First-principles data

Na2In3BrCl4 (space group C2/m, monoclinic); BLYP; formation energy referenced to the C2/m phases of Na2In3Br5 and Na2In3Cl5 0.582 meV per atom